Task: estimate the DD-RSH-CAM result for B on Ga's site in GaAl7N8 (Cm) (an ordered alloy).
Answer: nearest-neighbor B-N distance (charge state +1) 1.53 angstrom and off-center displacement of B (charge state +1) 0.51 angstrom